First-principles data

Compound & Space group & Case & Functional & Remark & Result \\
\hline
bare Si(100), with buckled dimers (p(2×2)) & - & C atom (in C12H29N3Ta; bonded to 2 H, N and C; one of 4 alike) of reacted Ta(NtBu)(NEt2)3 (split into C12H29N3Ta (on Si) and C4H10N (on Si)), coverage 0.42 per nm² & r2SCAN ΔSCF on r2SCAN+rVV10 geometries & its lab check passed, but had no case like this; other products may be lower & C 1s binding energy (referenced to the vacuum level of the adsorbate-free surface, calibrated to one measured line) 291.42 eV \\
gas-phase reaction Ir(C5Me5)(chd) → Ir(chd) + C5Me5 & - & chd: 1,3-cyclohexadiene & a collision-limit estimate on CCSD(T)//PBE0-D3(BJ) & not checked against measurements & log10 of the upper-bound first-order rate constant (s⁻¹) in the high-pressure limit at 200 °C -37.5; log10 of the upper-bound first-order rate constant (s⁻¹) in the high-pressure limit at 300 °C -27.3; log10 of the upper-bound first-order rate constant (s⁻¹) in the high-pressure limit at 400 °C -20.1 \\
zinc-blende Si0.5Ge0.5 & - & C_{Si}-V_{Ge} associate, ordered compound, not a random alloy, M_tot(q = -1) = 1 μB, M_tot(q = -2) = 0 μB & HSE06 + one-dimensional multiphonon theory & the same atoms are lower as another defect; from an extrapolated curve; other routes probably dominate; such values missed their lab check badly, and real capture can be far faster & direct MPE hole capture cross section at 300 K (initial charge -2) 1.6e-20 cm²; direct MPE hole capture cross section at 150 K (initial charge -2) 4.9e-23 cm²; direct MPE hole capture cross section at 450 K (initial charge -2) 6.6e-19 cm²; Cp (300 K, direct multiphonon capture, defect charge q = -2 before capture) 2.7e-13 cm³/s; thermal activation energy of σp near 300 K, hole capture by the defect in charge state -2 0.24 eV \\
amorphous gallium zinc oxide with an atomic Ga:Zn ratio of 1:1 & - & Ga atom (bonded to 4 O; 4.00 Å from the defect) at an O vacancy with one H 2.4 Å away (charge -1; as H on metal; the missing O was bonded to 1 Ga and 2 Zn; the metals nearest to the vacant site are Ga at 1.4 Å, Zn at 1.6 Å, Zn at 1.7 Å, Ga at 3.3 Å and Ga at 3.4 Å) & DFT (r2SCAN) & not checked against measurements; a learned potential made the glass; metals trap two of the electrons; without the cell's charged background, about 0.2 eV higher per unit of positive charge; with the core hole its sign may differ & initial-state Ga 1s binding energy relative to the average for gallium in the defect-free film -0.03 eV; initial-state ΔBE(Ga 1s) vs. the same atom without the defect -0.05 eV \\
perfect crystal of bcc Mo & - & (431) planes pulled apart along their normal at 0 K, in-plane lattice constrained, no shear, smallest repeat cell with slip ruled out, positive for tension & DFT (PBEsol) & - & normal stress at 18% elongation 41.2 GPa; normal stress at 21% elongation 43.3 GPa; normal stress at 24% elongation 44.7 GPa; normal stress at 27% elongation 45.5 GPa; normal stress at 30% elongation 45.7 GPa; normal stress at 30.75% elongation 45.8 GPa \\
alpha-quartz SiO2 & P3221 & C on Si's site next to Mg on Si's site, in its lowest form at each charge & hybrid DFT (HSE06) & energies and stresses disagree on it; not checked against measurements & pressure coefficient of the (-1/-2) charge transition level with respect to the valence band edge -147 meV/GPa; pressure coefficient of the energy separation from the (-1/-2) level up to the CBM 252 meV/GPa \\
bare Al(111) & - & Ru atom (in O3Ru; bonded to 3 O, and to Al of the surface) of reacted RuO4 (split into O3Ru (on Al) and O (on Al)), coverage 0.91 per nm² & r2SCAN ΔSCF on r2SCAN+rVV10 geometries & not checked against measurements; other products may be lower; less sure for a transition metal in a compound & work-function-corrected Ru 3d5/2 binding energy shift vs. Ru with 4 bonded O neighbours in RuO4 vapour (Φ of the adsorbate-free surface added) -11.05 eV; initial-state Ru 3d5/2 binding energy shift (vs. Ru bound to 4 O in gaseous RuO4, work function of the adsorbate-free surface added) -6.74 eV; final-state (FS) term of the Ru 3d5/2 CLS (ref. Ru bound to 4 O in RuO4 gas, adsorbate-free surface WF added) -4.31 eV \\
(Be, Ge)-codoped w-GaN with Be on 16.7% and Ge on 16.7% of cation sites & - & single-domain, fully relaxed Ga32Be8Ge8N48 supercell, one special quasi-random structure & r2SCAN+rVV10 & not checked against measurements & elastic stiffness coefficient c11 (Voigt notation) 367 GPa; elastic stiffness coefficient c12 (Voigt notation) 126 GPa; elastic stiffness coefficient c13 (Voigt notation) 92 GPa; elastic stiffness coefficient c33 (Voigt notation) 404 GPa; elastic stiffness coefficient c44 (Voigt notation) 103 GPa \\